DFT results

When Zr2Cu2Ga (space group No. 127) is calculated with isotropic Eliashberg theory in PBEsol, the superconducting transition temperature from isotropic Eliashberg theory is 0.3 K.
We ran isotropic Eliashberg theory in PBEsol on K2Hg7 (space group P-3m1) and found that its superconducting transition temperature from isotropic Eliashberg theory is 1.2 K.
When YPdSi3 (space group No. 107) is calculated with isotropic Eliashberg theory in PBEsol, the superconducting transition temperature from isotropic Eliashberg theory is 4.3 K.
When ThSe (space group Fm-3m) is calculated with isotropic Eliashberg theory in PBEsol, the superconducting transition temperature from isotropic Eliashberg theory is 0.0 K. When ThSe (Fm-3m) is measured, the superconducting temperature is 1.7 K.
We ran isotropic Eliashberg theory in PBEsol on Pd2AgAu (space group No. 139) and found that its superconducting transition temperature from isotropic Eliashberg theory is 0.0 K.
We ran isotropic Eliashberg theory in PBEsol on ZrBeB (space group No. 187) and found that its superconducting transition temperature from isotropic Eliashberg theory is 0.5 K.
We ran isotropic Eliashberg theory in PBEsol on CaYRh4 (space group F-43m) and found that its superconducting transition temperature from isotropic Eliashberg theory is 0.4 K.
When antiperovskite La3AlN (space group No. 221) is calculated with isotropic Eliashberg theory in PBEsol, the superconducting transition temperature from isotropic Eliashberg theory is 0.2 K.
We ran isotropic Eliashberg theory in PBEsol on rock-salt YBi (space group Fm-3m) and found that its superconducting transition temperature from isotropic Eliashberg theory is 0.0 K.
When Ta2NbGaB4 (space group P3m1) is calculated with isotropic Eliashberg theory in PBEsol, the superconducting transition temperature from isotropic Eliashberg theory is 0.4 K.
When LiSn3Se4 (space group No. 221) is calculated with isotropic Eliashberg theory in PBEsol, the superconducting transition temperature from isotropic Eliashberg theory is 4.0 K.
We ran isotropic Eliashberg theory in PBEsol on Ca2Rh3Sb (space group No. 166) and found that its superconducting transition temperature from isotropic Eliashberg theory is 0.2 K.
We ran isotropic Eliashberg theory in PBEsol on BaTl2 (space group No. 74) and found that its superconducting transition temperature from isotropic Eliashberg theory is 0.0 K.
When NaCuAs (space group No. 129) is calculated with isotropic Eliashberg theory in PBEsol, the superconducting transition temperature from isotropic Eliashberg theory is 0.0 K.
When MgCu2-type BaPd2 is calculated with isotropic Eliashberg theory in PBEsol, the superconducting transition temperature from isotropic Eliashberg theory is 0.0 K.
We ran isotropic Eliashberg theory in PBEsol on Nb2B2C (space group R-3m) and found that its superconducting transition temperature from isotropic Eliashberg theory is 10.1 K.
When Ti2MoPdCd (space group I4mm) is calculated with isotropic Eliashberg theory in PBEsol, the superconducting transition temperature from isotropic Eliashberg theory is 0.0 K.
We ran isotropic Eliashberg theory in PBEsol on LiLaBe4C4 (space group No. 123) and found that its superconducting transition temperature from isotropic Eliashberg theory is 9.6 K.
We ran isotropic Eliashberg theory in PBEsol on LiRh2P (space group No. 225) and found that its superconducting transition temperature from isotropic Eliashberg theory is 0.0 K.
When LuScS2 (space group No. 141) is calculated with isotropic Eliashberg theory in PBEsol, the superconducting transition temperature from isotropic Eliashberg theory is 6.5 K.
When KRh2P2 (space group No. 139) is calculated with isotropic Eliashberg theory in PBEsol, the superconducting transition temperature from isotropic Eliashberg theory is 0.0 K.
We ran isotropic Eliashberg theory in PBEsol on Ti6PtTe (space group Pm-3) and found that its superconducting transition temperature from isotropic Eliashberg theory is 0.1 K.
When Mo3Re (space group No. 223) is calculated with isotropic Eliashberg theory in PBEsol, the superconducting transition temperature from isotropic Eliashberg theory is 7.7 K. Measurements on Mo3Re (Pm-3n) find a superconducting temperature of 15 K (A15).
When LiLa2Rh (space group Fm-3m) is calculated with isotropic Eliashberg theory in PBEsol, the superconducting transition temperature from isotropic Eliashberg theory is 6.5 K.
When CaRh3B2 (space group No. 191) is calculated with isotropic Eliashberg theory in PBEsol, the superconducting transition temperature from isotropic Eliashberg theory is 0.0 K.
We ran isotropic Eliashberg theory in PBEsol on YCoBN (space group No. 129) and found that its superconducting transition temperature from isotropic Eliashberg theory is 0.0 K.
We ran isotropic Eliashberg theory in PBEsol on Th2TlSb (space group No. 166) and found that its superconducting transition temperature from isotropic Eliashberg theory is 0.0 K.
We ran isotropic Eliashberg theory in PBEsol on ThSn2 (space group Cmcm) and found that its superconducting transition temperature from isotropic Eliashberg theory is 0.0 K.
When ReGa4 (space group No. 229) is calculated with isotropic Eliashberg theory in PBEsol, the superconducting transition temperature from isotropic Eliashberg theory is 3.4 K.
We ran isotropic Eliashberg theory in PBEsol on TaWC (space group No. 156) and found that its superconducting transition temperature from isotropic Eliashberg theory is 0.0 K.
We ran isotropic Eliashberg theory in PBEsol on Li2HgPb (space group No. 225) and found that its superconducting transition temperature from isotropic Eliashberg theory is 2.6 K.
We ran isotropic Eliashberg theory in PBEsol on SrMo2N2 (space group No. 166) and found that its superconducting transition temperature from isotropic Eliashberg theory is 9.5 K.